Computed values

Crystal  Space group  Method  Result
dysprosium cadmium telluride (Dy2CdTe4)  No. 227  r2SCAN+rVV10  electrons per atom (filled shells, Dy 5d) 1.9; electrons per atom (filled shells, Cd 4d) 10; band centre from the valence band top (filled shells, Cd 4d) -8.58 eV; electrons per atom (filled shells, Te 5s) 1.7; band centre from the valence band top (filled shells, Te 5s) -10.60 eV; electrons per atom (filled shells, Te 5p) 4.7
Hf-V-Pt compound Hf2V3Pt  No. 166  DFT-r2SCAN  electrons per atom (filled shells, Hf 5d) 3.1; band centre from the Fermi level (filled shells, Hf 5d) -1.84 eV; electrons per atom (filled shells, V 3d) 4.0; band centre from the Fermi level (filled shells, V 3d) -1.40 eV; electrons per atom (filled shells, Pt 5d) 8.7; band centre from the Fermi level (filled shells, Pt 5d) -4.69 eV